DFT results

Q: What does r²SCAN give for rhombohedral Co2FeZr (space group R-3m, no. 166)?
A: The shear modulus is 61.2 GPa, the Young's modulus is 162 GPa, the Poisson ratio is 0.32, the density is 8.05 g/cm³, the hydrostatic bulk modulus is 153 GPa and the universal anisotropy index is 0.36.

Task: estimate the r²SCAN result for orthorhombic AsHfTe (space group Immm, no. 71).
Answer: shear modulus 64.2 GPa, Young's modulus 154 GPa, Poisson ratio 0.20, density 9.37 g/cm³, hydrostatic bulk modulus 84.4 GPa and universal anisotropy index 0.25

Q: What does r²SCAN give for Yb2O2(CN2) (space group P-3m1)?
A: The shear modulus is 23.0 GPa, the Young's modulus is 65.2 GPa, the Poisson ratio is 0.42, the density is 7.50 g/cm³, the hydrostatic bulk modulus is 134 GPa and the universal anisotropy index is 17.

Experimentally, N4Si3 (P31c) has a Young's modulus of 320 GPa (α, ceramic), a Poisson's ratio of 0.26 (α), a density of 3.16 g/cm³ (α, observed density, may contain some oxygen) and a bulk modulus of 228.5 GPa (α). Experimentally, N4Si3 (phase not stated) has a shear modulus of 122 GPa.
Task: estimate the r²SCAN result for α-N4Si3.
Answer: shear modulus 145 GPa, Young's modulus 362 GPa, Poisson ratio 0.25, density 3.19 g/cm³, hydrostatic bulk modulus 240 GPa and universal anisotropy index 0.08

Q: What does r²SCAN give for monoclinic In2Sn4Sr3 (space group C2/m, no. 12)?
A: The shear modulus is 19.5 GPa, the Young's modulus is 49.9 GPa, the Poisson ratio is 0.28, the density is 5.61 g/cm³, the hydrostatic bulk modulus is 37.2 GPa and the universal anisotropy index is 1.0.

Task: estimate the r²SCAN+rVV10 result for RhSbTe4 (space group P2/m).
Answer: shear modulus 24.0 GPa, Young's modulus 62.2 GPa, Poisson ratio 0.30, density 7.46 g/cm³, hydrostatic bulk modulus 46.0 GPa and universal anisotropy index 2.6

Q: What does r²SCAN give for PdAg4Au7 (space group P-1)?
A: The shear modulus is 30.5 GPa, the Young's modulus is 85.2 GPa, the Poisson ratio is 0.40, the density is 15.4 g/cm³, the hydrostatic bulk modulus is 138 GPa and the universal anisotropy index is 0.95.

Q: What does r²SCAN give for tetragonal CTi2ZnZr (space group P4/mmm, no. 123)?
A: The shear modulus is 105 GPa, the Young's modulus is 254 GPa, the Poisson ratio is 0.22, the density is 5.61 g/cm³, the hydrostatic bulk modulus is 149 GPa and the universal anisotropy index is 0.30.